First-principles data

According to rev-vdW-DF2, the band of the Si-O stretch of O bonded to Ru and Si (one mode per cell) at the reacting site after the step O-H* + RuCpEt(CO)2 → O-Ru(C5H5)(CO)2* + C2H6 on α-cristobalite SiO2(101) with 4.9 single silanols per nm² (1.6 nm² cell) (remark: the product may have lower forms) has an avg. bond length (stretching bonds) of 1.615 Å.